Calculated properties

Crystal  Space group  System  Method  Remark  Result
CdSn₄Se₅  I4/m  +1.5% biaxial strain in the (001) plane  PET-OMAD-S (machine-learned potential)  -  strain energy E_s 4.839 meV/atom; mean in-plane stress σ_∥ (positive = tensile) 1.964 GPa
LaPd2Al2  P4/nmm  +1.5% biaxial strain in the (001) plane  PET-OMAD-S (machine-learned potential)  without LO-TO splitting  top zone-centre optical mode 295 cm-1